formula  symmetry  system  functional  DOS within ~0.2 eV of E_F [states/eV per atom]  orientationally averaged unscreened plasma frequency [eV]  ħω_p,ab [eV]  ħω_p,c [eV]  product of resistivity and electron mean free path, averaged over directions [10⁻¹⁶ Ω m²]  resistivity–mean free path product in the basal plane [10⁻¹⁶ Ω m²]
beryllium  P6_3/mmc  at 2.5 GPa  DFT (LDA)  0.059  5.667  6.068  4.763  19.28  17.18